Calculated properties

- the gas-phase dissociation MoS3 → MoS2 + S: CCSD(T)//ωB97X-D3(BJ) (remark: not checked against measurements; some of this molecule's thresholds have a large triples correction) ΔE_diss(0 K) 4.33 eV
- bond scission in a free FeF(CO) molecule to form FeF and CO: ωB97M-V//ωB97X-D3(BJ) (remark: not checked against measurements; a ground state's spin is unsure) ΔE_diss(0 K) 1.22 eV
- the gas-phase dissociation tBu-dad → (CH3)3CNCHCHNC(CH2)(CH3)2 + H, parent molecule: 1,4-di-tert-butyl-1,4-diazabutadiene: B2GP-PLYP-D3(BJ)//ωB97X-D3(BJ) (remark: not checked against measurements) ΔE_diss(0 K) 4.25 eV
- the gas-phase dissociation ZrF3(OH) → ZrF2(OH) + F: ωB97M-V//ωB97X-D3(BJ) (remark: not checked against measurements) ΔE_diss(0 K) 6.71 eV
- GaHFCl → GaFCl + H (gas phase): ωB97M-V//ωB97X-D3(BJ) (remark: not checked against measurements) ΔE_diss(0 K) 3.32 eV
- PH₂(OH) → PH(OH) + H (gas phase): CCSD(T)//ωB97X-D3(BJ) (remark: not checked against measurements) ΔE_diss(0 K) 3.25 eV
- CrO₂Cl₂ → CrO₂Cl + Cl (gas phase): ωB97M-V//ωB97X-D3(BJ) (remark: not checked against measurements; unsure, as CCSD(T) disagrees; the double hybrid and the other functionals disagree) ΔE_diss(0 K) 2.74 eV
- bond scission in a free MnBr(CO)₂ molecule to form MnBr(CO) and CO: ωB97M-V//ωB97X-D3(BJ) (remark: not checked against measurements) ΔE_diss(0 K) 0.62 eV
- bond scission in a free RhCl(PF₃) molecule to form RhCl and PF₃: B2GP-PLYP-D3(BJ)//ωB97X-D3(BJ) (remark: not checked against measurements; a ground state's spin is unsure) ΔE_diss(0 K) 1.92 eV
- gas-phase dissociation Ru(allyl)I(CO)2 → Ru(allyl)(CO)2 + I: r2SCAN-D4//ωB97X-D3(BJ) (remark: not checked against measurements) ΔE_diss(0 K) 2.25 eV
- YOF → YO + F (gas phase): r2SCAN-D4//ωB97X-D3(BJ) (remark: not checked against measurements) ΔE_diss(0 K) 5.97 eV
- the gas-phase dissociation AlMe3(NH3) → AlMe2(NH3) + CH3: ωB97M-V//ωB97X-D3(BJ) (remark: not checked against measurements) ΔE_diss(0 K) 3.80 eV
- gas-phase dissociation GaCl(NEt2) → Ga(NEt2) + Cl: PBE0-D3(BJ)//ωB97X-D3(BJ) (remark: not checked against measurements) ΔE_diss(0 K) 2.55 eV
- the gas-phase dissociation NiH(acac) → Ni(acac) + H, acac: acetylacetonato: PBE0-D3(BJ)//ωB97X-D3(BJ) (remark: not checked against measurements) ΔE_diss(0 K) 2.33 eV
- gas-phase dissociation InMe(OMe)2 → In(OMe)2 + CH3: PBE0-D3(BJ)//ωB97X-D3(BJ) (remark: not checked against measurements) ΔE_diss(0 K) 2.48 eV
- SeO₃ → SeO₂ + O (gas phase): B2GP-PLYP-D3(BJ)//ωB97X-D3(BJ) (remark: not checked against measurements) ΔE_diss(0 K) 1.93 eV
- CF₂BrI → CF₂I + Br (gas phase): ωB97M-V//ωB97X-D3(BJ) (remark: not checked against measurements) ΔE_diss(0 K) 2.66 eV
- the gas-phase dissociation Pt(O2CH) → Pt + O2CH: B2GP-PLYP-D3(BJ)//ωB97X-D3(BJ) (remark: not checked against measurements; a ground state's spin is unsure) ΔE_diss(0 K) 3.14 eV
- MoH₂Cl₃ → MoHCl₃ + H (gas phase): CCSD(T)//ωB97X-D3(BJ) (remark: not checked against measurements) ΔE_diss(0 K) 1.92 eV
- splitting of NbF(g) into atomic niobium and atomic fluorine: ωB97M-V//ωB97X-D3(BJ) (remark: not checked against measurements) ΔE_diss(0 K) 5.88 eV
- gas-phase dissociation Si(NH2)(OMe) → Si(NH2) + OCH3: B2GP-PLYP-D3(BJ)//ωB97X-D3(BJ) (remark: not checked against measurements) ΔE_diss(0 K) 4.60 eV
- gas-phase dissociation SiH3(OtBu) → SiH2(OtBu) + H: CCSD(T)//ωB97X-D3(BJ) (remark: not checked against measurements) ΔE_diss(0 K) 3.93 eV
- GaCl(NH₂) → Ga(NH₂) + Cl (gas phase): B2GP-PLYP-D3(BJ)//ωB97X-D3(BJ) (remark: not checked against measurements) ΔE_diss(0 K) 2.43 eV
- gas-phase dissociation Rh(MeCp)(C4H6) → Rh(C4H6) + MeCp, ligand: butadiene: PBE0-D3(BJ)//ωB97X-D3(BJ) (remark: not checked against measurements) ΔE_diss(0 K) 4.28 eV
- gas-phase dissociation SrCp → Sr + Cp: PBE0-D3(BJ)//ωB97X-D3(BJ) (remark: not checked against measurements) ΔE_diss(0 K) 3.05 eV
- CFBr₃ → CFBr₂ + Br (gas phase): ωB97M-V//ωB97X-D3(BJ) (remark: not checked against measurements) ΔE_diss(0 K) 2.48 eV
- bond scission in a free MnCl(CO)₄ molecule to form MnCl(CO)₃ and CO: B2GP-PLYP-D3(BJ)//ωB97X-D3(BJ) (remark: not checked against measurements) ΔE_diss(0 K) 1.17 eV
- gas-phase dissociation Mg(NEt2)(OH) → Mg(NEt2) + OH: PBE0-D3(BJ)//ωB97X-D3(BJ) (remark: not checked against measurements) ΔE_diss(0 K) 4.48 eV
- bond scission in a free Pb(OH)₂ molecule to form Pb(OH) and OH: ωB97M-V//ωB97X-D3(BJ) (remark: not checked against measurements) ΔE_diss(0 K) 3.37 eV
- gas-phase dissociation LuMe3 → LuMe2 + CH3: PBE0-D3(BJ)//ωB97X-D3(BJ) (remark: not checked against measurements) ΔE_diss(0 K) 2.71 eV
- gas-phase dissociation SeCl(SMe) → Se(SMe) + Cl: PBE0-D3(BJ)//ωB97X-D3(BJ) (remark: not checked against measurements) ΔE_diss(0 K) 2.39 eV
- bond scission in a free Co(CO)₂ molecule to form Co(CO) and CO: PBE0-D3(BJ)//ωB97X-D3(BJ) (remark: not checked against measurements; the double hybrid and the other functionals disagree) ΔE_diss(0 K) 1.82 eV